Computed values

According to r2SCAN, bcc Mo Σ5 (001) twist grain boundary containing Hf (substituting on the most compressed Mo site, one solute atom per 0.99 nm²) (remark: this method missed its lab check) has an E_seg relative to a substitutional site in bulk Mo (negative if bound) of 0.38 eV.